Simulation summary

| compound | space group | method | formation energy [eV/atom] |
|---|---|---|---|
| LaPtAlN | P4/nmm | r2SCAN | -1.4 |
| RbK2GdCr2O8 | #5 | r2SCAN+U | -2.4 |
| Rb2Na12Te7 | P-6 | r2SCAN+rVV10 | -1.1 |
| Co2Te3 | R-3c | r2SCAN | -0.1 |
| intermetallic Sc5RhZn4 | #123 | r2SCAN | -0.5 |
| Fe2ZrI8 | C2/m | r2SCAN+U+rVV10 | -0.7 |
| Rb2FeSe2 | Ibam | r2SCAN+rVV10 | -1.0 |
| C6H22B10Ge2 | #13 | r2SCAN+rVV10 | -0.1 |